DFT results

- MnGe3I8 (R-3m): r²SCAN+U+rVV10 ab-plane effective electron mass 0.29 m_e, m_e* along c 1.6 m_e
- KYbMo2O8 (Pbcn): DFT-r2SCAN electron effective mass along a 7.3 m_e, m_e* along c 17 m_e
- C2H10N2O12S4Zn3 (C2/c): r²SCAN+rVV10 effective mass of electrons at an angle of 12° to [101] 1.8 m_e, effective mass of electrons at an angle of 15° to [10−1] 3.7 m_e, electron effective mass along the b axis 22 m_e
- NaMgSb (P4/nmm): r²SCAN+rVV10 ab-plane effective electron mass 0.43 m_e, m_e* along c 0.49 m_e
- NH4KI2 (I41/amd): DFT-r2SCAN ab-plane effective electron mass 0.36 m_e, m_e* along c 0.35 m_e
- TlNiRhCl6 (P312): r²SCAN+U+rVV10 ab-plane effective electron mass 3.1 m_e, m_e* along c 1.6 m_e
- C8H14CuN4O8 (P21/c): r²SCAN+rVV10 effective electron mass at 17° to the c direction 39 m_e
- Ba2CaMgAl2F14 (C2/c): DFT-r2SCAN electron effective mass in a direction tilted 2 degrees from the perpendicular to the ab plane 0.49 m_e, electron effective mass along the b axis 0.53 m_e, electron effective mass m_e* at 2° from a 0.56 m_e
- LiSrPuO5 (C2/c): DFT-r2SCAN m_e* along [101] 2.2 m_e, effective mass of electrons at an angle of 8° to [10−1] 13 m_e, electron effective mass along the b axis 39 m_e
- Rb2AcSbTe4 (P2/m): r²SCAN+rVV10 electron effective mass along the b axis 0.14 m_e, m_e* (4° from a*) 0.44 m_e, effective electron mass at 4° to the c direction 0.65 m_e
- LiTl3Np2Te6 (C2/m): r²SCAN+rVV10 effective mass of electrons at an angle of 6° to [10−1] 3.9 m_e, electron effective mass along the b axis 8.2 m_e, effective mass of electrons at an angle of 12° to [101] 9.9 m_e
- Cu3(PO4)2·H2O (C2/c): DFT-r2SCAN effective electron mass at 2° to the c direction 13 m_e, electron effective mass along the b axis 16 m_e
- La5O2NS4 (C2/m): DFT-r2SCAN electron effective mass along the b axis 1.4 m_e, electron effective mass along a 2.0 m_e, conduction-band effective mass normal to the (001) plane 3.2 m_e
- SrBeGeO4 (I-4): DFT-r2SCAN ab-plane effective electron mass 0.48 m_e, m_e* along c 0.44 m_e
- C14H24AuKN2O6S2 (P-1): r²SCAN+rVV10 electron effective mass along the b axis 0.65 m_e, m_e* (14° from a*) 6.5 m_e, electron effective mass in a direction tilted 3 degrees from the perpendicular to the ab plane 27 m_e
- C9H25NOPbSi2 (P-1): r²SCAN+rVV10 electron effective mass in a direction tilted 19 degrees from the perpendicular to the ab plane 7.3 m_e, m_e* at 4° from the (010) plane normal 48 m_e
- C12H16N6NiO2S2 (P-1): r²SCAN+rVV10 electron effective mass m_e* at 22° from a 3.4 m_e, m_e* at 14° from b 5.4 m_e
- Ba2Cu2HfS5 (C2/m): DFT-r2SCAN electron effective mass along the b axis 0.28 m_e, effective mass of electrons at an angle of 12° to [10−1] 0.66 m_e, effective mass of electrons at an angle of 13° to [101] 2.7 m_e
- Sr(OH)I (Pnma): DFT-r2SCAN electron effective mass along the b axis 0.28 m_e, electron effective mass along a 0.35 m_e, m_e* along c 0.37 m_e
- LaGaOS2 (Pbcm): DFT-r2SCAN electron effective mass along the b axis 0.79 m_e, m_e* along c 0.92 m_e, electron effective mass along a 1.3 m_e
- LiAgZrF6 (P-31c): DFT-r2SCAN ab-plane effective electron mass 0.83 m_e, m_e* along c 0.68 m_e
- CuCrAsO6 (P42nm): r²SCAN+U ab-plane effective electron mass 0.91 m_e, m_e* along c 3.9 m_e
- C22H26N4O4 (P-1): r²SCAN+rVV10 effective mass of electrons at an angle of 14° to [10−1] 6.7 m_e, m_e* at 13° from the (010) plane normal 11 m_e, effective mass of electrons at an angle of 13° to [101] 12 m_e
- Li3Tl2RhO6 (C2/m): DFT-r2SCAN electron effective mass in a direction tilted 2 degrees from the perpendicular to the ab plane 0.66 m_e, electron effective mass along the b axis 0.94 m_e, electron effective mass m_e* at 2° from a 1.1 m_e